First-principles data

Cu₂MnPt (P4/mmm, No. 123) | HISS | theoretical band gap 0.00 eV
Bi2InS4I (C2/m), -3% biaxial strain in the (001) plane | DFT (PBEsol) | hole effective mass (harmonic mean over directions) 0.582 m_0 | strain energy per atom 12.67 meV atom⁻¹ | direction-averaged in-plane stress σ_ip (positive for tension) -2.560 GPa
GeSe₂ (I-42d, No. 122) | DFT (PBEsol) | hole effective mass (harmonic mean over directions) 0.381 m_0
CuHf₃PtZr₃ (R3, No. 146) | r2SCAN meta-GGA | average volume per atom 19.8 Å3/atom
Pb₂Se₆Te (C2/m, No. 12) | r²SCAN+rVV10 | near-Fermi-level density of states (DOS, window half-width ≈ 0.2 eV) 0.177 states/eV per atom
As₂Lu₆Mn (P-62m, No. 189) | PET-OMat-S (machine-learned potential) | elastic tensor component C44 52.48 GPa | isotropic Poisson ratio (VRH) 0.269 | aggregate compressional wave velocity V_P 3.265 km s⁻¹ | v_t (polycrystal) 1.835 km s⁻¹ | Debye temperature (elastic) 213.0 K
KPbBr3 (R-3c) | r2SCAN meta-GGA | enthalpy of formation -1.53 eV per atom
Mo₂NiW (P4/mmm, No. 123) | DFT-LDA | near-Fermi-level density of states (DOS, window half-width ≈ 0.2 eV) 0.797 states/eV per atom | ⟨v_F⟩ 5.280 10⁵ m/s
Cd₅HgS₃Se₃ (P3m1, No. 156) | SevenNet-l3i5 (machine-learned potential) | enthalpy of formation -0.55 eV per atom
Se₃Sn₄Ta₄Te (I4mm, No. 107), (001)-plane biaxial strain: +2% | TASK | theoretical band gap 0.00 eV
CuPd₂Sn (Pmmn, No. 59) | DFT (PBEsol) | enthalpy of formation -0.43 eV per atom
Cd6S2SeTe3 (Cm), +2% biaxial strain in the (001) plane | GW (G0W0 from r²SCAN) | theoretical direct gap E_g,dir 1.233 eV